- orthorhombic BaCu2S2: HSE06, with r2SCAN's spin-orbit correction calculated cell absorber Eg 2.07 eV [experiment: band gap 2.3 eV (α)]
- GeSc6 (P21, monoclinic): r2SCAN meta-GGA volume 23.2 Å^3/atom
- Ga3N2 (P3m1, trigonal): r2SCAN meta-GGA density 6.09 g/cm^3, energy relative to competing phases 40 meV atom⁻¹, E_coh 4.10 eV atom⁻¹, density of states at the Fermi level 0.07 per eV per atom
- CaSn8 (P63/mmc, hexagonal): r2SCAN meta-GGA magnetic moment per atom 0.00 Bohr magnetons per atom
- Te7Ti3 (R-3m, rhombohedral): r2SCAN+rVV10 (remark: the magnetic order is undecided) magnetic moment per atom 0.03 Bohr magnetons per atom
- NiO5Sr4 (P4/m, tetragonal): r2SCAN+U calculated band-gap energy 2.52 eV
- brookite O2Ti(021) surface (Pbca, orthorhombic): r2SCAN meta-GGA ionization potential 7.66 eV [experiment: O2Ti (phase not stated): ionisation energy 7.3 eV]
- CaAl2O4 (P21/c), (010) surface: r2SCAN meta-GGA γ_surf 1.54 J/m2
- In2IrO5 (R-3m, rhombohedral): r2SCAN meta-GGA (remark: the magnetic order is undecided) largest atom-resolved magnetic moment 0.45 Bohr magnetons, magnetization 0.11 T, abs(P(EF)) 90 %, energy of the lowest non-ferromagnetic order relative to the ferromagnetic state 0.0 meV per magnetic atom
- MgB2O4 (C2/c): HSE06 hybrid DFT calculated band-gap energy 8.74 eV
- AgBaTa (P-3m1, trigonal): r2SCAN meta-GGA volume 33.9 Å^3/atom
- Be4C3Si (I-4m2, tetragonal): HSE06 hybrid DFT calculated band-gap energy 1.69 eV
- Ca3O2 (P63/mcm, hexagonal): r2SCAN meta-GGA formation enthalpy -2.37 eV atom⁻¹
- GeS6Sb2Ti(10-10) surface (P6322, hexagonal): r2SCAN+rVV10 γ_surf 0.23 J/m2
- NiO4Sc2 (P4122, tetragonal): r2SCAN+U density 4.31 g/cm^3, energy relative to competing phases 99 meV atom⁻¹
- CaFeIrSi2(001) surface (I-4m2, tetragonal): r2SCAN meta-GGA work function Φ 2.10 eV